Simulation summary

## clean β-Si3N4(0001) surface, C atom (in C11H22HfN3; bonded to 2 C and Hf, and to Si of the surface) of reacted HfCp(NMe2)3 (split into C11H22HfN3 (on N and Si) and H (on N)), adsorbed at an areal density of 0.67/nm²
r2SCAN ΔSCF on r2SCAN+rVV10 geometries results
remark: its lab check passed, but had no case like this; the surface is metastable, as it has a lower form; other products may be lower
C 1s BE (vs. E_vac of the adsorbate-free surface, one-point calibration to experiment): 289.66 eV

## α-cristobalite SiO2(101) surface with 4.9 OCH3 groups per nm², surface C atom (bonded to 3 H, and to C of the adsorbate; 0.4 Å above the adsorbate-free surface's top heavy atom) beside reacted AlMe2Cl (split into CH3AlCl (on O) and C2H6 (with CH3 from the slab, with no bond to the surface)), adsorbed at an areal density of 0.61/nm²
PBEsol ΔSCF on r2SCAN+rVV10 geometries results
remark: its lab check passed, but had no case like this; other products may be lower
C 1s BE (vs. E_vac of the adsorbate-free surface, one-point calibration to experiment): 288.70 eV

## clean α-Al2O3(0001) surface, C atom (bonded to 2 H, N and C; 3.3 Å above the adsorbate-free surface's top heavy atom; one of 2 alike) of intact adsorbed Ta(NtBu)(NEt2)3, adsorbed at an areal density of 0.73/nm²
r2SCAN ΔSCF on r2SCAN+rVV10 geometries results
remark: its lab check passed, but had no case like this; partly dissociated, with a bond stretched by over 18%
C 1s BE (vs. E_vac of the adsorbate-free surface, one-point calibration to experiment): 290.75 eV

## bare monoclinic HfO2(001), C atom (in C3H9Si; bonded to 3 H and Si; C-Si 1.86 Å; one of 2 alike) of reacted SiHMe3 (split into C3H9Si (on Hf and O) and H (on Hf)), coverage 0.95 per nm²
r2SCAN ΔSCF on r2SCAN+rVV10 geometries results
remark: its lab check passed, but had no case like this; the surface is metastable, as it has a lower form; other products may be lower
C 1s BE (vs. E_vac of the adsorbate-free surface, one-point calibration to experiment): 289.64 eV

## hydroxylated monoclinic ZrO2 (-111) facet with 4.5 μ-OH groups per nm², C atom (in C6H16HfN2; bonded to 3 H and N; one of 2 alike) of the adsorbed product of the step O-H* + O-Hf(NEtMe)3* → (O)2Hf(NEtMe)2* + HNEtMe (earlier: Hf(NEtMe)4 binds at O-H and loses NEtMe as HNEtMe), adsorbed at an areal density of 0.75/nm²
PBEsol ΔSCF on r2SCAN+rVV10 geometries results
remark: its lab check passed, but had no case like this; the product may have lower forms
C 1s BE (vs. E_vac of the adsorbate-free surface, one-point calibration to experiment): 289.98 eV

## clean Ge(100)-p(2×2) with buckled dimers, C atom (in C2H5; bonded to 2 H and C, and to Ge of the surface) of reacted GaEt3 (split into C4H10Ga (on Ge) and C2H5 (on Ge)), adsorbed at an areal density of 0.78/nm²
PBEsol ΔSCF on r2SCAN+rVV10 geometries results
remark: its lab check passed, but had no case like this; other products may be lower
C 1s BE (vs. E_vac of the adsorbate-free surface, one-point calibration to experiment): 288.77 eV

## hydrogen-terminated silicon (110) with one hydrogen atom on each outermost silicon atom, C atom (in C5H3F6O2; bonded to 2 C and O) of reacted hexafluoroacetylacetone (enol) (turned into C5H3F6O2 (with H from the slab, on Si)), adsorbed at an areal density of 0.80/nm²
PBEsol ΔSCF on r2SCAN+rVV10 geometries results
remark: its lab check passed, but had no case like this; other products may be lower; less sure, as electrons probably drifted into a level that the hole pulls down
C 1s BE (vs. E_vac of the adsorbate-free surface, one-point calibration to experiment): 291.75 eV